Within r2SCAN, Ba2NiAg3Si2 (P3m1) is found to have an electronic density of states near the Fermi level (within about 0.2 eV) of 0.421 states/eV per atom, an arithmetic mean of the Voigt and Reuss shear moduli of 22.15 GPa, a Hill Young's modulus E_H of 58.83 GPa, an elastic modulus C11 of 107.6 GPa, an elastic modulus C12 of 50.94 GPa and an elastic modulus C13 of 28.81 GPa. MgRhCo2C (#123) (+0.75% biaxial strain in the (001) plane) was studied in r2SCAN, where its electronic density of states near the Fermi level (within about 0.2 eV) equals 0.492 states/eV per atom, its spin polarisation in the vicinity of the Fermi level equals -2.73 % and its largest atomic spin magnetic moment equals 1.310 μB.